Calculated properties

VNiO4 (Cmcm) | r2SCAN | ρ 4.38 g/cc
CrSrF4 (I4/mcm) | r²SCAN+U | ρ 4.07 g/cc | E_compound − E_competing phases -6 meV atom⁻¹ [observed: CrSrF4 (I-4c2): density 4.07 g/cm³ (X-ray density, X-ray diffraction)]
Ca3Li4Si2N6 (C2/m) | r2SCAN | ρ 2.87 g/cc | E_compound − E_competing phases -28 meV atom⁻¹ | cohesive energy (E_coh) 4.53 eV per atom
ordered SnTe0.25S0.75 (Pm) | r²SCAN+rVV10 | ρ 5.42 g/cc | E_compound − E_competing phases 32 meV atom⁻¹ | cohesive energy (E_coh) 3.63 eV per atom
BaCl2O6 (Fdd2) | r2SCAN | ρ 3.31 g/cc | E_compound − E_competing phases 131 meV atom⁻¹ | cohesive energy (E_coh) 3.28 eV per atom
V3Mn2O8 (P63) | r²SCAN+U | ρ 4.49 g/cc | E_compound − E_competing phases 38 meV atom⁻¹
Al2Ni6Dy3 (Im-3m) | r2SCAN | ρ 8.56 g/cc | E_compound − E_competing phases -20 meV atom⁻¹ | D(E_F) 0.56 per eV per atom
ordered Cd0.5Zn0.5Te0.25Se0.75 (C2) | r²SCAN+rVV10 | ρ 5.61 g/cc | E_compound − E_competing phases 25 meV atom⁻¹ | cohesive energy (E_coh) 2.77 eV per atom
half-Heusler IrTiSb | r2SCAN | ρ 10.40 g/cc | cohesive energy (E_coh) 5.72 eV per atom
ErRbS2 (R-3m) | r²SCAN+rVV10 | ρ 5.00 g/cc | E_compound − E_competing phases -112 meV atom⁻¹
Li4InF7 (P-1) | r2SCAN | ρ 3.23 g/cc | E_compound − E_competing phases 98 meV atom⁻¹ | cohesive energy (E_coh) 4.20 eV per atom
L11 NiCu (R-3m) | PBEsol | ρ 9.44 g/cc | E_compound − E_competing phases 11 meV atom⁻¹ | D(E_F) 0.78 per eV per atom